NiSi (MnP-type), (110) twin boundary, Ti on Ni site, 1 solute atom per 0.68 nm²
functional: r2SCAN
remark: not checked against measurements
lowest segregation energy, referenced to a substitutional site in bulk NiSi (negative values favour segregation): -0.71 eV